Calculated properties

DD-PBE0 on HSE06 geometries gives a pair made of a Mg dopant on a B site and a C dopant on a B site (MgB–CB) in hexagonal boron nitride (at the measured lattice, charge -1, spin 1/2, about C1 symmetry, nucleus: N with 1 C at 1.43 Å and 2 B at 1.44 to 1.51 Å, 1.43 Å from the atom with the most spin) (remark: this charge is never the stable one) a ¹⁴N Fermi contact hyperfine constant of -5.95 MHz, a ¹⁴N anisotropic hyperfine constant b (A∥ = a + 2b) of 0.38 MHz, a ¹⁴N NQCC of 2.33 MHz and a spin-up minus spin-down electron count in the atom's Voronoi cell of 0.011 electrons.

DD-PBE0 on HSE06 geometries predicts that a pair made of a N self-interstitial and a Sc dopant on an Al site (N_i–Sc_Al) in wurtzite aluminum nitride (charge 0, spin 1/2, about Cs symmetry, nucleus: N with 1 N at 1.34 Å, 2 Al at 1.81 to 2.03 Å and 1 Sc at 2.08 Å, part of the defect and with the most spin, mean of 2 alike) has a ¹⁴N Fermi contact hyperfine constant of 16.3 MHz, a ¹⁴N anisotropic hyperfine constant b (A∥ = a + 2b) of 22.0 MHz, a ¹⁴N NQCC of -4.14 MHz and a spin-up minus spin-down electron count in the atom's Voronoi cell of 0.405 electrons.

HSE06 hybrid DFT predicts that an Ir dopant on a Ga site (IrGa) in wurtzite gallium nitride (charge -1, spin 3/2, about C3v symmetry, nucleus: N with 3 Ga at 1.90 Å and 1 Ir at 2.11 Å, 2.11 Å from the atom with the most spin) has a ¹⁴N Fermi contact hyperfine constant of 4.72 MHz, a ¹⁴N anisotropic hyperfine constant b (A∥ = a + 2b) of 1.02 MHz, a ¹⁴N NQCC of 0.01 MHz, a spin-up minus spin-down electron count in the atom's Voronoi cell of 0.150 electrons, a s-projected spin magnetization within the atom's PAW sphere of 0.005 electrons and a PAW-sphere p spin population of the atom of 0.066 electrons.